DFT results

YNi$_4$B (space group No. 191) by r²SCAN (remark: not checked against measurements) => squared Drude plasma energy (along a) 8.00 eV², squared Drude plasma energy (along c) 23.8 eV²
Os (space group P63/mmc) by RPBE (remark: not checked against measurements) => squared Drude plasma energy (along a) 60.2 eV², squared Drude plasma energy (along c) 83.8 eV²
L21 Rh$_2$CuSn by RPBE (remark: not checked against measurements) => squared Drude plasma energy 22.5 eV²
W$_2$CoB$_2$ (space group No. 71) by RPBE (remark: not checked against measurements) => squared Drude plasma energy (along a) 16.8 eV², squared Drude plasma energy (along b) 23.3 eV², squared Drude plasma energy (along c) 12.8 eV²
MnP-type PdSi (space group Pnma) by PBEsol (remark: not checked against measurements) => squared Drude plasma energy (along a) 35.2 eV², squared Drude plasma energy (along b) 27.3 eV², squared Drude plasma energy (along c) 23.4 eV²
Heusler ScNi$_2$In by PBEsol (remark: not checked against measurements) => squared Drude plasma energy 28.3 eV²
CaNi$_2$Si$_2$ (space group No. 139) by r²SCAN (remark: not checked against measurements) => squared Drude plasma energy (along a) 30.5 eV², squared Drude plasma energy (along c) 29.8 eV²
Cu$_2$Sb (space group No. 129) by PBEsol (remark: not checked against measurements) => squared Drude plasma energy (along a) 47.4 eV², squared Drude plasma energy (along c) 35.1 eV²
SrAu$_5$ (space group No. 191) by PBEsol (remark: not checked against measurements) => squared Drude plasma energy (along a) 21.6 eV², squared Drude plasma energy (along c) 57.7 eV²
Li$_2$AuIn (space group No. 216) by r²SCAN (remark: not checked against measurements) => squared Drude plasma energy 57.4 eV²
CrB-type NbB (space group Cmcm) by RPBE (remark: not checked against measurements) => squared Drude plasma energy (along a) 16.4 eV², squared Drude plasma energy (along b) 24.8 eV², squared Drude plasma energy (along c) 25.8 eV²
half-Heusler MgAuSn (space group F-43m) by r²SCAN+SOC (remark: not checked against measurements) => squared Drude plasma energy 40.7 eV²
alpha-NbPd$_3$ by r²SCAN+SOC (remark: not checked against measurements) => squared Drude plasma energy (along a) 23.8 eV², squared Drude plasma energy (along c) 13.0 eV²
CsCl-type ScCu by RPBE (remark: not checked against measurements) => squared Drude plasma energy 25.3 eV²
MgPd5P (space group P4/mmm) by PBEsol (remark: not checked against measurements) => squared Drude plasma energy (along a) 14.2 eV², squared Drude plasma energy (along c) 21.0 eV²
Sc$_3$MgRu$_2$ (space group No. 123) by r²SCAN (remark: not checked against measurements) => squared Drude plasma energy (along a) 21.2 eV², squared Drude plasma energy (along c) 25.3 eV²
4H-Ag (space group P63/mmc) by RPBE (remark: not checked against measurements) => squared Drude plasma energy (along a) 75.6 eV², squared Drude plasma energy (along c) 76.4 eV²
D022 TaPd$_3$ by PBEsol (remark: not checked against measurements) => squared Drude plasma energy (along a) 21.8 eV², squared Drude plasma energy (along c) 16.3 eV²
Hf$_2$PbC MAX phase by r²SCAN+SOC (remark: not checked against measurements) => squared Drude plasma energy (along a) 34.4 eV², squared Drude plasma energy (along c) 4.59 eV²
Pd$_5$ZnP (space group No. 123) by RPBE (remark: not checked against measurements) => squared Drude plasma energy (along a) 17.4 eV², squared Drude plasma energy (along c) 21.8 eV²
D019 Al3Y (space group P63/mmc) by r²SCAN+SOC (remark: not checked against measurements) => squared Drude plasma energy (along a) 12.6 eV², squared Drude plasma energy (along c) 32.7 eV²
alpha-Ti$_3$AlC$_2$ by PBEsol (remark: not checked against measurements) => squared Drude plasma energy (along a) 15.0 eV², squared Drude plasma energy (along c) 2.70 eV²
PdCd (space group No. 123) by r²SCAN+SOC (remark: not checked against measurements) => squared Drude plasma energy (along a) 39.3 eV², squared Drude plasma energy (along c) 73.9 eV²
Mg$_2$Rh (space group No. 139) by r²SCAN (remark: not checked against measurements) => squared Drude plasma energy (along a) 25.7 eV², squared Drude plasma energy (along c) 41.4 eV²
ScCu$_2$Si$_2$ (space group No. 139) by PBEsol (remark: not checked against measurements) => squared Drude plasma energy (along a) 21.3 eV², squared Drude plasma energy (along c) 16.8 eV²
half-Heusler MgPtSb (space group F-43m) by r²SCAN+SOC (remark: not checked against measurements) => squared Drude plasma energy 34.5 eV²
C15 TiCr$_2$ by PBEsol (remark: not checked against measurements) => squared Drude plasma energy 18.2 eV²
L12 Pt$_3$Ag (space group No. 221) by PBEsol (remark: not checked against measurements) => squared Drude plasma energy 43.6 eV²
Li$_2$IrIn (space group No. 216) by r²SCAN (remark: not checked against measurements) => squared Drude plasma energy 37.7 eV²
Ni$_2$Ga$_3$ (space group No. 164) by RPBE (remark: not checked against measurements) => squared Drude plasma energy (along a) 30.9 eV², squared Drude plasma energy (along c) 18.4 eV²
ε-NiIn (space group P6/mmm) by r²SCAN+SOC (remark: not checked against measurements) => squared Drude plasma energy (along a) 8.53 eV², squared Drude plasma energy (along c) 61.0 eV²
LuSi (space group No. 63) by r²SCAN (remark: not checked against measurements) => squared Drude plasma energy (along a) 5.97 eV², squared Drude plasma energy (along b) 9.77 eV², squared Drude plasma energy (along c) 38.7 eV²